First-principles data

[PBEsol] Y₂CrNiGe₄ (#38) (remark: not the ground state): average volume per atom = 18.1 Å^3/atom
[PBE0-1/3] SrPtBr₆ (#148), on the lattice of SrNiBr6: calculated Eg = 3.78 eV
[r2SCAN] Ni₅Sn (#65), +3% biaxial strain in the (001) plane: calculated Eg = 0.00 eV
[AM05] AgSb₂BiSe₆, sheet: calculated Eg^dir = 0.289 eV
[r2SCAN] NaCr3O6 (Cc): net magnetic moment μ = 0.70 μB per atom
[WC] K₂SnCl₄I₂ (#139) (remark: doubtful: it includes the strain energy of another functional's geometry): ΔHf = -1.41 eV per atom
[r2SCAN] Y4AuAsSe2 (P2/m), +1.6% uniaxial strain along [010]: calculated Eg = 0.00 eV
[MS2] MgC2 (P42/mnm), -0.8% biaxial strain in the (001) plane: average volume per atom = 12.4 Å^3/atom
[HSE06] AgHg₂GaTe₄ (#121), -2.25% biaxial strain in the (001) plane, other dimensions held: calculated Eg = 0.69 eV
[PBEsol] Sc4IrNi2Zn (R-3m): ΔHf = -0.61 eV per atom
[vdW-DF3-opt1] CuIn₅ (#123), -4.5% biaxial strain in the (100) plane (remark: doubtful): E_strain = 19.21 meV atom⁻¹
[LDA] GeSi₁₃ (#8), at 1 GPa: directionally averaged hole effective mass (harmonic mean) = 0.218 m₀